{"compound": "GaIn₃Au₂", "space_group": "P-4m2, No. 115", "method": "r2SCAN meta-GGA", "absorptive part ε2 of the interband dielectric function averaged from 800 to 2500 nm": 37}
{"compound": "Al₃AuCo₂Zr₃", "space_group": "P-62m, No. 189", "method": "r2SCAN meta-GGA", "absorptive part ε2 of the interband dielectric function averaged from 800 to 2500 nm": 30}
{"compound": "Zr₂GeSi", "space_group": "P2₁/m, No. 11", "method": "r2SCAN meta-GGA", "absorptive part ε2 of the interband dielectric function averaged from 800 to 2500 nm": 36}
{"compound": "MoIr", "space_group": "P4/mmm", "method": "r2SCAN meta-GGA", "absorptive part ε2 of the interband dielectric function averaged from 800 to 2500 nm": 37}
{"compound": "TaScB₄", "space_group": "P6/mmm, No. 191", "method": "r2SCAN meta-GGA", "absorptive part ε2 of the interband dielectric function averaged from 800 to 2500 nm": 27}
{"compound": "Bi₃Rh₄La₂", "space_group": "Cmce, No. 64", "method": "r2SCAN meta-GGA", "absorptive part ε2 of the interband dielectric function averaged from 800 to 2500 nm": 37}
{"compound": "RhTiBaP₂", "space_group": "I-4m2, No. 119", "method": "r2SCAN meta-GGA", "absorptive part ε2 of the interband dielectric function averaged from 800 to 2500 nm": 16}
{"compound": "Ga₃Zn₄MgCa₂", "space_group": "P-4m2, No. 115", "method": "r2SCAN meta-GGA", "absorptive part ε2 of the interband dielectric function averaged from 800 to 2500 nm": 24}
{"compound": "SrPt4ZnSb", "space_group": "R-3", "method": "r2SCAN meta-GGA", "absorptive part ε2 of the interband dielectric function averaged from 800 to 2500 nm": 43}
{"compound": "La₄SbP₂O", "space_group": "Cmcm, No. 63", "method": "r2SCAN+rVV10", "absorptive part ε2 of the interband dielectric function averaged from 800 to 2500 nm": 5.1}
{"compound": "Cu₂Zr₂GeSiP₂", "space_group": "P-4m2, No. 115", "method": "r2SCAN meta-GGA", "absorptive part ε2 of the interband dielectric function averaged from 800 to 2500 nm": 28}
{"compound": "Al₃RuHf₃Ge₂", "space_group": "P-62m, No. 189", "method": "r2SCAN meta-GGA", "absorptive part ε2 of the interband dielectric function averaged from 800 to 2500 nm": 28}
{"compound": "Ni₂Sr₃As₃", "space_group": "Cmcm, No. 63", "method": "r2SCAN meta-GGA", "absorptive part ε2 of the interband dielectric function averaged from 800 to 2500 nm": 12}
{"compound": "Cr2MnZn", "space_group": "P4mm", "method": "r2SCAN meta-GGA", "absorptive part ε2 of the interband dielectric function averaged from 800 to 2500 nm": 14}
{"compound": "Pt₃IrY₂Si₄", "space_group": "P-4m2, No. 115", "method": "r2SCAN meta-GGA", "absorptive part ε2 of the interband dielectric function averaged from 800 to 2500 nm": 18}
{"compound": "Ru₃CrV₄", "space_group": "Pmmm, No. 47", "method": "r2SCAN meta-GGA", "absorptive part ε2 of the interband dielectric function averaged from 800 to 2500 nm": 36}